First-principles data

At the hybrid DFT (HSE06) level, C10H6ClNO [P21/c, No. 14] shows a theoretical least direct gap of 3.33 eV and a theoretical band gap with spin-orbit coupling of 3.30 eV.

At the hybrid DFT (HSE06) level, MgInAlO4 [P4122] shows a theoretical least direct gap of 4.16 eV and a theoretical band gap with spin-orbit coupling of 4.16 eV.

At the hybrid DFT (HSE06) level, ThPaSi2O8 [I-4m2, No. 119] shows a theoretical least direct gap of 3.09 eV.

At the hybrid DFT (HSE06) level, Cs2MoCl4F2 [C2/m] shows a theoretical least direct gap of 2.02 eV.

According to hybrid DFT (HSE06), SnN2 [Pa-3] has a theoretical least direct gap of 2.61 eV, a theoretical band gap with spin-orbit coupling of 2.35 eV and a theoretical least direct gap with spin-orbit coupling of 2.61 eV.

According to hybrid DFT (HSE06), Pb2CuPuO8 [C2/m] has a theoretical least direct gap of 2.19 eV.

According to r²SCAN+rVV10, K3La3CeS8 [R-3m, No. 166] has a theoretical least direct gap of 1.63 eV.

According to hybrid DFT (HSE06), AmTiSiO5 [Cc] has a theoretical least direct gap of 1.10 eV.